First-principles data

Calculations on Al4RuSc (Pmma, no. 51) with r2SCAN yield a reflectivity (450 nm) of 49 %, a reflectivity (550 nm) of 53 %, a reflectivity (633 nm) of 58 % and a reflectivity (650 nm) of 58 %. With r2SCAN+rVV10, we obtain for C15H12N4O2 (P-1, no. 2) an average C Bader charge of 0.20 e, an average H Bader charge of 0.07 e, an average O Bader charge of -0.54 e and an average N Bader charge of -0.70 e. With r2SCAN+rVV10, we obtain for PuBaTlCl6 (P-31c, no. 163) an E_hull of 111 meV/atom, a cohesive energy of 4.10 eV/atom, a density ρ of 4.29 g cm⁻³ and a spin-orbit-corrected formation energy per atom of -2.272 eV/atom. Calculations on Nb4TaSb4 (I4/m, no. 87) with r2SCAN yield a heat of formation of -0.4 eV/atom. With r2SCAN shifted to the HSE06 gap, we obtain for Fe2Ag2Sr3O5Se2 (I4/mmm, no. 139) a n(E ⊥ c) at 589 nm of 2.66 and a refractive index n_c at 589 nm of 2.75. Calculations on PbLi2GeBr6 (R3, no. 146) with r2SCAN+rVV10 yield a m* of holes parallel to the (001) plane of 1.4 m0 and a c-axis hole effective mass of 1.3 m0. Calculations on ZnCuBaF7 (P21/c, no. 14) with r2SCAN yield an average electron effective mass of 25.00 m0. Calculations on ordered Ba0.5Sr0.5As (Cm, no. 8) with r2SCAN+rVV10 yield a K/G of 1.87, a longitudinal elastic wave velocity (v_l) of 3.67 km s⁻¹, a transverse sound velocity of 2.05 km s⁻¹, a Debye-averaged speed of sound of 2.28 km s⁻¹, a Debye temperature of 217 K and a κ_min of 0.44 W/(m K). Calculations on ordered Sr2MgW0.4Mo0.6O6 (C2/m, no. 12) with r2SCAN+SOC yield a magnitude of the valence-band spin splitting of 0.00 meV, a spin-splitting coefficient α_VB of 0.00 eV Å, a SOC-induced conduction-band spin splitting of 0.00 meV and a linear spin-splitting coefficient of the conduction band of 0.00 eV Å. Calculations on In5RhZr (P4/mmm, no. 123) with r2SCAN yield an average Zr Bader charge of 1.20 e, an average Rh Bader charge of -0.96 e and an average In Bader charge of -0.05 e. With r2SCAN+rVV10, we obtain for C16H13Cl2N3S (C2/c) a d_NN(H–N) of 1.02 Å, a d_NN(C–H) of 1.08 Å, a d_NN(C–N) of 1.33 Å, a d_NN(C–C) of 1.37 Å, a d_NN(C–S) of 1.70 Å and a d_NN(C–Cl) of 1.78 Å. Calculations on Mn23C6 (Fm-3m, no. 225) with r2SCAN (remark: metallic, and in good metals electrons carry most of the heat) yield a K/G of 1.46, a longitudinal elastic wave velocity (v_l) of 6.38 km s⁻¹, a transverse sound velocity of 3.82 km s⁻¹, a Debye-averaged speed of sound of 4.22 km s⁻¹, a Debye temperature of 576 K and a κ_min of 1.6 W/(m K). With r2SCAN, we obtain for ZnCr4GeN2 (P-6m2, no. 187) a ρλ along the worst axis of 156 ×10⁻¹⁶ Ω m². With r2SCAN+rVV10, we obtain for VNaCs2Se4 (P21/m, no. 11) an absolute value of eQV_zz/h at the vanadium nucleus of 0.853 MHz and a position of the highest-frequency peak in the vanadium NQR spectrum of 0.170 MHz. With r2SCAN+rVV10, we obtain for Cs3Pm2TbSe6 (C2/m) (remark: 4f levels left out) an E_hull of 2 meV/atom and a density ρ of 5.52 g cm⁻³. With r2SCAN+U, we obtain for Ti2La3O7 (Fmmm, no. 69) a magnetic moment per atom of 0.0 μ_B/atom.